DFT results

Calculations on the (212) tetragonal TaCuGa2 surface (No. 123) with DFT-r2SCAN yield a workfunction of 4.44 eV.